PBEsol run on rhombohedral ordered In0.5Ga0.5As (space group R-3m, rhombohedral), (11-20) facet, 5.8 Å film finished: surface energy = 0.6 J/m²
PBEsol run on MgAu2Ga (space group P63/mmc), (10-10) surface, 3.8 Å film finished: surface energy = 1.3 J/m²
r2SCAN run on InBP2 (space group P3m1), (11-20) surface, 5.4 Å film finished: surface energy = 0.2 J/m²
MACE-MPA-0 (machine-learned potential) run on Mg2Ni4C (space group I41/amd), (001) surface, 11.2 Å film finished: surface energy = 1.5 J/m²
r2SCAN run on rock-salt ThN (space group Fm-3m), (001) surface, 10.2 Å film finished: surface energy = 1.2 J/m²
PET-OMat-S (machine-learned potential) run on hexagonal Au2Ag7 (space group P-62m, hexagonal), (10-10) facet, 20.6 Å film finished: surface energy = 0.7 J/m²
LDA run on tetragonal Pt2Ni5 (space group I4/mmm, tetragonal), (001) facet, 12.0 Å film (remark: doubtful: it includes the strain energy of another functional's geometry) finished: surface energy = 2.4 J/m²
r2SCAN run on tetragonal Ta2Mo (space group I4/mmm, tetragonal), (110) facet, 9.1 Å film finished: surface energy = 2.7 J/m²
HSE06 run on rhombohedral NiCu (space group R-3m, rhombohedral), (10-11) facet, 4.3 Å film (remark: doubtful: it includes the strain energy of another functional's geometry) finished: surface energy = 1.4 J/m²
LDA run on orthorhombic Mg2MnSe3 (space group Imm2, orthorhombic), (100) facet, 8.4 Å film (remark: not the ground state; doubtful: it includes the strain energy of another functional's geometry) finished: surface energy = 0.6 J/m²
HSE06 run on Nb4W3Mo4 (space group C2/m), (110) surface, 13.3 Å film (remark: doubtful: it includes the strain energy of another functional's geometry) finished: surface energy = 3.3 J/m²
HSE06 run on tetragonal Ta4Nb4Mo (space group I4/mmm, tetragonal), (110) facet, 13.8 Å film (remark: doubtful: it includes the strain energy of another functional's geometry) finished: surface energy = 2.4 J/m²
PET-MAD-S 1.6 (machine-learned potential) run on monoclinic Mg3Hf2TaN6 (space group C2/m, monoclinic), (100) facet, 19.9 Å film finished: surface energy = 1.4 J/m²
MACE-MPA-0 (machine-learned potential) run on rhombohedral Mn2ZnC (space group R3m, rhombohedral), (11-20) facet, 5.6 Å film finished: surface energy = 2.1 J/m²
SevenNet-l3i5 (machine-learned potential) run on trigonal U4ReOsAl6 (space group P-3m1, trigonal), (10-10) facet, 9.0 Å film finished: surface energy = 1.2 J/m²
HSE06 run on orthorhombic ScTiNi (space group Pnma, orthorhombic), (001) facet, 3.7 Å film (remark: doubtful: it includes the strain energy of another functional's geometry) finished: surface energy = 1.8 J/m²
r2SCAN+SOC run on hexagonal Hf4AuSnN2 (space group P-6m2, hexagonal), (11-20) facet, 6.5 Å film (remark: doubtful: it includes the strain energy of another functional's geometry) finished: surface energy = 1.8 J/m²
PET-OMAD-S (machine-learned potential) run on monoclinic Nb3Al8 (space group C2/m, monoclinic), (100) facet, 4.6 Å film finished: surface energy = 2.0 J/m²
PBEsol run on trigonal Hf2Ni4ZnAl (space group P-3m1, trigonal), (10-10) facet, 10.5 Å film finished: surface energy = 2.6 J/m²
PBEsol run on tetragonal Cs4RuO4 (space group I4/m, tetragonal), (100) facet, 4.3 Å film (remark: not the ground state) finished: surface energy = 0.3 J/m²
PBEsol run on orthorhombic SrCo2Ga5 (space group Immm, orthorhombic), (100) facet, 4.0 Å film finished: surface energy = 1.2 J/m²
r2SCAN run on monoclinic LuVO4 (space group P2/c, monoclinic), (001) facet, 7.6 Å film (remark: doubtful: it includes the strain energy of another functional's geometry) finished: surface energy = 0.6 J/m²
PBEsol run on monoclinic Ti3GaC (space group C2/m, monoclinic), (110) facet, 11.8 Å film finished: surface energy = 2.6 J/m²
r2SCAN+rVV10 run on triclinic Mn2CuAs2O8 (space group P-1, triclinic), (001) facet, 6.2 Å film (remark: doubtful: it includes the strain energy of another functional's geometry) finished: surface energy = 0.5 J/m²